Relaxed structures from a DFT study of the reaction AlH3(N(CH3)3)* → AlH2(N(CH3)3)* + H* on Al/Ir-terminated IrAl(110) precovered with 2.9 CH2CHCH2 per nm²

They can include metastable forms and reference structures, such as a clean host or a free molecule. Learned potentials proposed many of the starting structures, and made any amorphous part.

A slab (Al32C9H15Ir32), relaxed in rev-vdW-DF2 with the first 32 atoms held:
88
Lattice="10.4141 0 0 -3.4714 9.8185 0 0 0 25" pbc="T T F"
Ir 0.868 1.227 6
Al 3.471 1.227 6
Ir 6.075 1.227 6
Al 8.678 1.227 6
Al 0 3.682 6
Ir 2.603 3.682 6
Al 5.207 3.682 6
Ir 7.81 3.682 6
Ir -0.868 6.136 6
Al 1.736 6.136 6
Ir 4.339 6.136 6
Al 6.943 6.136 6
Al -1.736 8.591 6
Ir 0.868 8.591 6
Al 3.471 8.591 6
Ir 6.075 8.591 6
Al 0 0 8.126
Ir 2.603 0 8.126
Al 5.207 0 8.126
Ir 7.81 0 8.126
Ir -0.868 2.455 8.126
Al 1.736 2.455 8.126
Ir 4.339 2.455 8.126
Al 6.943 2.455 8.126
Al -1.736 4.909 8.126
Ir 0.868 4.909 8.126
Al 3.471 4.909 8.126
Ir 6.075 4.909 8.126
Ir -2.603 7.364 8.126
Al 0 7.364 8.126
Ir 2.603 7.364 8.126
Al 5.207 7.364 8.126
Ir 0.83 1.246 10.208
Ir 6.082 1.212 10.227
Ir 2.601 3.685 10.225
Ir 7.795 3.689 10.224
Ir -0.826 6.107 10.224
Ir 4.351 6.136 10.223
Al -1.733 8.595 10.241
Ir 0.893 8.563 10.207
Ir 6.041 8.627 10.227
Al 3.454 1.208 10.285
Al 8.671 1.224 10.31
Al 0.007 3.682 10.29
Al 5.208 3.687 10.287
Al 1.732 6.129 10.311
Al 6.956 6.152 10.287
Al 3.475 8.595 10.289
Al 7.004 2.426 12.349
Ir -2.571 7.422 12.272
Ir -0.896 9.764 12.28
Al 5.115 0.042 12.373
Al 1.789 2.372 12.392
Ir -0.826 2.498 12.4
Ir 4.355 2.52 12.392
Al 3.422 4.946 12.359
Al 8.641 4.989 12.365
Al 5.277 7.338 12.367
Ir 2.659 7.396 12.395
Al 0.006 0.017 12.502
Ir 0.838 4.87 12.487
Ir 6.073 4.868 12.47
Al 0.014 7.373 12.493
Ir 4.293 9.791 12.496
C 4.805 2.848 14.491
C -0.665 3.002 14.505
C 5.914 3.845 14.499
C -0.09 4.376 14.526
C 2.749 7.931 14.498
C 3.348 9.295 14.518
C 1.317 4.593 14.612
C 5.67 5.249 14.599
C 4.757 9.505 14.624
H 6.893 3.483 14.839
H 6.163 0.29 14.852
H 1.935 3.723 14.866
H -0.751 5.189 14.857
H 4.651 5.559 14.863
H 5.384 8.643 14.88
H 5.084 1.915 15
H 0.011 2.281 14.991
H 8.775 2.962 15.012
H 3.914 3.249 14.995
H 1.679 5.528 15.044
H 6.448 5.892 15.017
H 3.394 7.213 15.028
H 1.752 7.921 14.959
H 8.585 0.623 15.059
